When the ligand transfer Cl* + H(Me2amd) → Me2amd* + HCl (Me2amd = N,N'-dimethylacetamidinate), which hands Me2amd to a top Zn atom (originally bonded to 4 Cl) on (100)-oriented δ-ZnCl2 surface (1.82 nm² slab cell) is calculated with r2SCAN+rVV10 (remark: other bonds change too; the product has a lower form), the length of the new N-Zn bond in the product is 1.99 Å.